A neutral iridium-site vacancy (site 1 of 2) in Mo₁₂Ir₂PtAl intermetallic [Pmm2] (32-atom supercell, referenced to the pure elements) was studied in MACE-MPA-0 (machine-learned potential), where its formation enthalpy equals 3.06 eV.

A neutral aluminum-on-silver antisite defect in Ca₂AgAl₇ intermetallic [P4mm] (40-atom supercell, referenced to the pure elements) was studied in r2SCAN (remark: doubtful), where its formation enthalpy equals 0.48 eV.

Within PBEsol, a neutral arsenic-site vacancy in calcium platinum arsenide (CaPtAs) [P6̄m2] (24-atom supercell, referenced to the pure elements) is found to have a formation enthalpy of 2.95 eV.

Within MS0, a neutral zirconium-on-hafnium antisite defect (5-fold site) in a sheet of Hf₄ZrS₈Te₂ (30-atom supercell, referenced to the pure elements) (remark: doubtful: it includes the strain energy of another functional's geometry) is found to have a formation enthalpy of -0.13 eV.

A neutral native gallium interstitial in Ga₃Al₄P₂As₅ [R3m] (56-atom supercell, referenced to the pure elements) was studied in HSE06 (remark: doubtful: it includes the strain energy of another functional's geometry), where its formation enthalpy equals 3.57 eV.

A neutral aluminum-on-copper antisite defect in copper zinc aluminum telluride (Cu₂ZnAlTe₄) [I4̄2m] (32-atom supercell, referenced to the pure elements) was studied in r2SCAN+rVV10+SOC (remark: doubtful: it includes the strain energy of another functional's geometry), where its formation enthalpy equals -1.32 eV.

Within PET-OMat-S (machine-learned potential), a neutral zinc-site vacancy (site 1 of 2) in cadmium mercury zinc telluride (Cd₂HgZn₂Te₅) [Cm] (30-atom supercell, referenced to the pure elements) is found to have a formation enthalpy of 1.94 eV.

A neutral silicon-site vacancy (10-fold site) in titanium tantalum nickel silicide (TiTaNi₂Si₂) [Amm2] (24-atom supercell, referenced to the pure elements) was studied in PBEsol, where its formation enthalpy equals 2.27 eV.